Ti2Cu3Ga (space group P4/mmm) (on the lattice of Ti2Ru3Ga) was studied in r²SCAN, where its mean distance to the nearest neighbour equals 2.620 Å and its mean distance from the Cu site to its 8 nearest neighbours equals 2.636 Å.